Calculated properties

crystal; case; functional; remark; harmonic O-H stretch wavenumber [cm-1]; O-H bond length [Å]; Bader charge of H [e]
hydrogen interstitial in low-density a-InGaZnO₄ with a density of 4.75 g cm⁻³; charge +1, hydroxyl O bonded to Ga at 1.87 Å and In at 2.19 and 2.60 Å, next O at 1.71 Å from H; r²SCAN; "a learned potential made the glass; this method's wavenumbers just missed their lab check"; 3170; 0.993; 0.63